Calculated properties

When AlY3N4 in P-43m, no. 215 is calculated with GGA-PBEsol, the E_f is -1.37 eV/atom. We ran optB88-vdW on InGaPAs in P3m1 and found that its E_f is -0.26 eV/atom. When PbHg3S4 in R3m is calculated with GGA-PBE (remark: doubtful: it includes the strain energy of another functional's geometry), the E_f is -0.33 eV/atom. We ran PET-MAD-S 1.6 (machine-learned potential) on GaSnSbS4 in I-4m2, no. 119 and found that its E_f is -0.33 eV/atom. We ran LAK on dolomite-type SrB2SnO6 in R-3, no. 148 and found that its E_f is -2.71 eV/atom. When Bi2ZnBa2 in Ibam, no. 72 is calculated with GGA-PBE, the E_f is -0.76 eV/atom. We ran GGA-PBEsol on TiHfPb2O6 in P4/mmm, no. 123 (remark: doubtful: it includes the strain energy of another functional's geometry) and found that its E_f is -2.42 eV/atom. When InScN2 in P3m1, no. 156 is calculated with PW91 (remark: doubtful: it includes the strain energy of another functional's geometry), the E_f is -0.82 eV/atom.